First-principles data

* HfPt4Se7Te3 (space group P3m1, trigonal): r²SCAN+rVV10 volumetric mass density 8.948 g/cc, mean distance to the closest neighbouring atom 2.597 angstrom, unit-cell parameter a 3.825 angstrom, c-axis length 27.74 angstrom, average nearest-neighbor distance at the 6-coordinate Pt site 2.583 angstrom
* CaAgTeBr (space group R-3m, rhombohedral): rMS-RPBEl hole eff. mass (directional harmonic avg.) 0.546 m₀